Q: What does RPBE give for Mo/Ag(2 ML)/Ru(0001) (single adatom, pseudomorphic film) (remark: the same calculation in r2SCAN+rVV10 missed its lab check on metal adatoms; a lower site may have been missed; the adatom is metastable, as it's lower once it enters or rearranges the surface; the added element's arrangement is assumed)?
A: The atomic adsorption energy with respect to the isolated atom (negative means binding) is -2.604 eV.

Q: What does RPBE give for a single Ti adatom on bare θ-TaN(0001), ending in Ta (remark: the same calculation in r2SCAN+rVV10 missed its lab check on metal adatoms)?
A: The atomic adsorption energy with respect to the isolated atom (negative means binding) is -4.862 eV.

Q: What does r2SCAN+rVV10 give for a single F adatom on Ni(111) (remark: not checked against measurements)?
A: The atomic adsorption energy with respect to the isolated atom (negative means binding) is -4.346 eV.

Q: What does rev-vdW-DF2 give for a single Ni atom adsorbed on Si(111) with a monolayer of H (one atop each top-layer Si atom) (remark: the same calculation in r2SCAN+rVV10 missed its lab check on metal adatoms; the adatom is metastable, as it's lower once it enters or rearranges the surface; it lies within the top layers, so is no ordinary adatom; the program warned about an electronic state)?
A: The atomic adsorption energy with respect to the isolated atom (negative means binding) is -4.002 eV.

Task: estimate the DFT (PBEsol) result for a single Cu adatom on one layer of pseudomorphic Cu on Ta(110) (remark: the same calculation in r2SCAN+rVV10 missed its lab check on metal adatoms; the adatom is metastable, as it's lower once it enters or rearranges the surface; the adatom is partly embedded, or the surface buckles under it; the added element's arrangement is assumed).
Answer: atomic adsorption energy with respect to the isolated atom (negative means binding) -4.007 eV

Task: estimate the RPBE result for Ru/Co(2 ML)/Cu(100) (single adatom, pseudomorphic film) (remark: the same calculation in r2SCAN+rVV10 missed its lab check on metal adatoms; the added element's arrangement is assumed).
Answer: atomic adsorption energy with respect to the isolated atom (negative means binding) -4.635 eV

Task: estimate the DFT (PBEsol) result for a single Mo adatom on W(110) with Pb in a quarter of its top layer (remark: the same calculation in r2SCAN+rVV10 missed its lab check on metal adatoms; the adatom is metastable, as it's lower once it enters or rearranges the surface; the added element's arrangement is assumed).
Answer: atomic adsorption energy with respect to the isolated atom (negative means binding) -5.364 eV

Task: estimate the HSE06+D3(BJ)//r2SCAN+rVV10 result for a single molybdenum adatom on a bare GaAs(110) surface (remark: the same calculation in r2SCAN+rVV10 missed its lab check on metal adatoms; it lies within the top layers, so is no ordinary adatom; D3's coefficients switch near this geometry; functionals disagree on its spin).
Answer: atomic adsorption energy with respect to the isolated atom (negative means binding) -2.922 eV